First-principles data

- B-Nb2O5 (C2/c), In on Nb's site: DD-RSH-CAM ZPL of the conduction-band-to-defect transition (initial charge state -1) 2.85 eV, dFC (electron capture, initial charge state -1) 1.81 eV, average phonon energy ⟨ħω⟩ for electron trapping at a defect of charge -1 50 meV, lower bound on the Huang–Rhys factor S for electron capture in charge state -1 35.8, classical barrier height Eb for radiationless electron capture at defect charge -1 0.15 eV, peak photon energy emitted if electron capture by the -1 charge state is radiative 1.04 eV
- Hf0.5Zr0.5O2 (polar orthorhombic, No. 29) doped with Al and Ta on 3.12% and 3.12% of the cation sites respectively, fully relaxed, one Hf15Zr15AlTaO64 special quasirandom structure (SQS), single-domain, x_1 along the long axis and x_3 along P, with P referenced to fluorite: hybrid DFT (HSE06) (remark: not checked against measurements) 33 component of the piezoelectric strain tensor d -1.7 pm/V, 31 component of the piezoelectric strain tensor d -6.2 pm/V, 32 component of the piezoelectric strain tensor d -1.7 pm/V, 15 component of the piezoelectric strain tensor d -5.3 pm/V, 24 component of the piezoelectric strain tensor d 7.1 pm/V, d33,f (clamped film, along c) -3.70 pm/V